Simulation summary

When Au$_4$BaAs$_2$ (100) in C2/m (thickness t = 8.0 Å) is calculated with DFT (r2SCAN), the mean NN distance is 2.641 Å, the film thickness (nucleus to nucleus) is 7.174 Å and the smallest interatomic separation is 2.444 Å.